DFT results

With r2SCAN, we obtain for the point defect Si_P in cristobalite-type boron orthophosphate (substitution level 1/5) a lattice parameter a of 4.381 Å, a c of 6.759 Å, a ⟨d_NN⟩ (dopant site, 4-fold coordination) of 1.613 Å and a relative change in volume per atom of 2.704 %.
Calculations on the point defect In_Ge in a sheet of Al₂PbGeI₂ (substitution level 1/4) with PBE (remark: doubtful) yield a work function φ of 3.97 eV.